Calculated properties

the breaking of the In-O bond in a cluster model of In2O3, InCl2(H2O)-OIn(OH)2(H2O), on reaction with HF2⁻ in the aqueous phase (extra explicit waters: 3, etchant: 1 M, path: new group binds to the metal first) was studied in r²SCAN-D4/SMD//B3LYP-D4 (remark: this method missed its lab check; the change with temperature is unreliable; the metal has fewer neighbors than in many solids, so may react far more easily than its film; the metal may hold too few waters; ωB97M-V's barriers on metals are below measured ones; forms with a further bridge, which can be much lower, were left out), where its log10 of the Eyring rate per bond in s⁻¹ (80 °C, 1 mol/L of etchant) equals 7.3.

a shorted capacitor of monoclinic (P21/c) ZrO2 (001) between Ni(001) electrodes (8 cation planes thick, clamped to the polar phase's lattice, twofold axis a along the polar phase's long axis, fcc Ni strained to fit the film, abrupt single-domain model, at the wider of its two interfaces) was studied in r²SCAN+rVV10 (remark: not checked against measurements), where its distance from the film's outermost cations to the electrode's first plane equals 2.59 Å, its buckling of the electrode's first plane equals 0.37 Å, its Bader charge of the nearer half of the electrode equals 0.65 e/nm², its mean magnetic moment in the electrode's first plane equals 0.70 μB, its mean Bader charge of the film's outermost O equals -1.26 e and its greatest height of the film's O beyond its outermost cations equals 1.12 Å.

Within PBEsol ΔSCF on r²SCAN+rVV10 geometries, a Ge atom (in GeH; bonded to H, and to 3 Pt of the surface) of reacted GeH4 (split into GeH (on Pt) and 3 × H (on Pt)) on clean (111) surface of platinum (θ = 0.94 nm⁻²) (remark: not checked against measurements; a 3p hole stands in for the 3d one; other products may be lower) is found to have a core-level Ge 3d5/2 binding-energy shift (relative to Ge bonded to 4 H in gaseous GeH4, after adding the adsorbate-free surface's work function) of -1.51 eV.

Within DFT (r2SCAN), a N atom occupying an O lattice site (NO) in hexagonal La2O3 (net spin moment: 0 μB for charge +5, 1 μB for charge +4) (remark: an unsure charge correction) is found to have a mass-weighted displacement ΔQ between the charge states (+5/+4) of 3.43 amu^½ Å and a largest displacement of an atom between the charge states (+5/+4) of 0.15 Å.

an O vacancy close to the o-Hf0.5Zr0.5O2(100)/a-Al2O3 heterointerface (distance to interface 2 = 3.9 Å, in a-Al2O3, Al coordination number 3) was studied in TASK (remark: one site in one model; a metastable level in HSE06; a nearby site is lower; a lower state of another sort isn't counted; includes a wider rearrangement of the stack; not converged with the cell's size; a lower structure may be missing; the same calculation in HSE06 missed its lab check), where its transition level above valence band of orthorhombic Hf0.5Zr0.5O2 (+2/+1) equals 4.26 eV.

Within r²SCAN with HSE06 band edges, Ge on S's site in zinc-blende ZnS (F-43m) (in the growth that favours it most, with chemical potentials relative to the elements of 0 eV for Ge and -1.97 eV for S) (remark: an unsure finite-size correction; not checked against measurements) is found to have a formation energy with Fermi level at valence band top (charge +4) of 0.07 eV and a formation energy with Fermi level at valence band top (charge +3) of 0.55 eV.

Within r²SCAN ΔSCF on r²SCAN+rVV10 geometries, a Cl atom (bonded to H and 3 F) of intact adsorbed ClF3 on Si0.5Ge0.5(100) with every Si–Ge dimer saturated by OH (on Si) and H (on Ge), adjacent dimers in a row oppositely oriented (θ = 0.82 nm⁻²) (remark: one random arrangement of the alloy; at best metastable, as a reacted form is lower; less sure, as electrons probably drifted into a level that the hole pulls down) is found to have a core-level Cl 2p3/2 binding energy (from the vacuum level of the adsorbate-free surface, calibrated to one measured line) of 206.32 eV.

An O atom (bonded to 2 Ga and 1 Zn; 2.96 Å from the defect) at an O vacancy (charge 0; the missing O was bonded to 1 Ga and 3 Zn; nearest metals Zn at 1.6 Å, Ga at 1.6 Å, Zn at 1.8 Å, Ga at 3.0 Å and Zn at 3.0 Å) in amorphous gallium zinc oxide with an atomic Ga:Zn ratio of 1:1 was studied in DFT (r2SCAN) (remark: such values missed their lab check; a learned potential made the glass), where its quadrupole coupling C_Q of ¹⁷O equals 6.29 MHz and its field-gradient asymmetry η equals 0.51.

The reaction Nb-O + H2 → Nb-H + H-O of one molecule with one Nb-O bond in amorphous Nb2O5 (at one 1.86 Å bond picked as typical, with the attacked Nb bonded to 6 O, and the leaving O to 2 Nb at an angle of 145° to the bond) was studied in r²SCAN+rVV10 (remark: a learned potential made the glass; other bonds change too; reducing the cations instead may be far more favourable; the attacked bond doesn't fully break), where its zero-point correction to the transition-state energy (relative to the free gas and the empty glass) equals 0.10 eV and its zero-point correction to the reaction energy (from the free gas and the empty glass) equals 0.24 eV.

the reaction CH2CHCH(CH2)O* → CH2CCH(CH2)O* + H* on Ir(100) was studied in harmonic transition-state theory on RPBE//rev-vdW-DF2, where its log10 of the forward rate constant in s⁻¹ (200 °C) equals 9.4, its log10 of the forward rate constant in s⁻¹ (300 °C) equals 10.1, its log10 of the forward rate constant in s⁻¹ (400 °C) equals 10.6 and its log10 of the backward rate constant in s⁻¹ (300 °C, per site at unit coverages) equals 7.7.

Within r²SCAN+rVV10, the reaction Si-H + HCl → Si-Cl + H2 of one molecule with one Si-H bond in a-Si:H (10% H, H12Si108 cell) (at a single 1.49 Å bond chosen to give a low transition state, with the attacked Si bonded to H at 1.49, Si at 2.34, Si at 2.36 and Si at 2.37 Å and the departing H bonded to 1 Si) (remark: barely checked against measurements; a learned potential made the glass; other bonds change too; probably about 0.2 eV too low, to judge by coupled cluster on molecules; the highest of 3 saddles; a higher saddle may lie on the way) is found to have an activation barrier (from the molecule's lowest state beside the bond) of 1.23 eV.

co-substituted antipolar Pbca-ZrO2 with Sc at a cation fraction of 3.12% and H at an anion fraction of 1.56% (cell and ions relaxed to zero stress, single Zr31ScO63H SQS cell) was studied in DFT-PBEsol (remark: not checked against measurements), where its energy relative to the polar Pca21 phase equals -10.0 meV per formula unit.

Within DFT (r2SCAN), In diffusing by the vacancy mechanism in Ti2AlN (#194) (on the Al sublattice, in a pair with one Al vacancy) is found to have a magnetic moment of In (at the transition state) of 0 μB, a relaxation volume (at the transition state) of 7.1 Å³, a shortest In-Ti distance (at the transition state) of 2.83 Å and a shortest In-Al distance (at the transition state) of 2.99 Å.

Ni in an interstitial position (Ni_i) in α-MoTe2 was studied in hybrid DFT (HSE06) (remark: a lower state may be missing; less sure for a partly filled d or f shell; a charge may not be stable; this method missed its lab check), where its transition level above valence band (0/-1) equals 1.14 eV and its transition level below conduction band (0/-1) equals 0.07 eV.

Within DFT (r2SCAN), a Zn atom (bonded to 5 O at 2.02 to 2.16 Å) in amorphous In-Ga-Zn oxide (In:Ga:Zn = 1:4:1) (defect-free, quenched sample 7) (remark: such values missed their lab check; a learned potential made the glass) is found to have a quadrupole coupling C_Q of ⁶⁷Zn of 21.9 MHz and a field-gradient asymmetry η of 0.26.

the reaction HCO* → CH* + O* on Si-terminated Mo3Si(110) precovered with 17.7 Si per nm² (1.35 nm² cell) was studied in r²SCAN+rVV10//rev-vdW-DF2 (remark: not checked against measurements; the surface itself rearranges; an adsorbed state may be short-lived; the search may have missed a lower arrangement of the layer), where its reaction energy (each species adsorbed separately) equals -2.06 eV.